DFT results

| Compound | Symmetry | Case | Theory | Remark | Result |
|---|---|---|---|---|---|
| MgO | Fm-3m | Pd substitutional on Mg, charge -1, spin 1/2, about D4h symmetry, nucleus: Mg with 6 O at 2.09 to 2.13 Å, 2.95 Å from the atom with the most spin, mean of 4 alike | r²SCAN on HSE06 geometries | the isotropic part lacks core polarization | isotropic hyperfine constant a(²⁵Mg) 0.54 MHz; axial component b of the ²⁵Mg hyperfine tensor (A∥ = A_iso + 2b) -0.14 MHz |
| CdSe | P63mc | Sb substituting for Se at the I2 intrinsic stacking fault on (0001), q = -1, with respect to the same defect in the bulk on the polar fault's low-energy side | r²SCAN (VASP) | not checked against measurements; uncertain by about 0.01 eV from the potential step across the fault | site energy E_site in cubic (ABC) stacking at a distance of 0.4 Å from the central plane of the fault in the anion-face direction 0.004 eV; E_seg (cubic stacking, 3.1 Å from the fault midplane toward the cation face) -0.007 eV; segregation energy E_seg (negative if favourable) in locally hexagonal stacking, 4.0 Å from the fault centre on the anion-face side 0.036 eV; segregation energy E_seg (negative if favourable) in locally hexagonal stacking, 11.1 Å from the fault centre on the anion-face side 0.052 eV |
| α-Al2O3 | R-3c | Si substitutional on Al paired with an Y substitutional on Al, charge 0, spin 1/2, about C3 symmetry, nucleus: Al with 6 O at 1.79 to 2.00 Å, 3.76 Å from the atom with the most spin, mean of 3 alike | PBEsol on HSE06 geometries | this charge is never the stable one; the isotropic part lacks core polarization | isotropic ²⁷Al HFCC 14.2 MHz; ²⁷Al anisotropic hyperfine constant b (A∥ = a + 2b) 0.93 MHz |
| non-crystalline In-Zn oxide of metal composition In:Zn = 1:2 | - | O atom (bonded to 4 Zn; 3.02 Å from the defect) at an O vacancy with two H 4.3 Å away (charge 0; as two H on metals; the missing O was bonded to 4 In; the metals nearest to the vacant site are In at 2.2 Å, In at 2.7 Å, In at 2.7 Å, In at 2.9 Å and Zn at 3.0 Å) | LAK on r²SCAN geometries | such values missed their lab check; a learned potential made the glass; includes a lasting rearrangement of the glass | C_Q(¹⁷O) 2.61 MHz |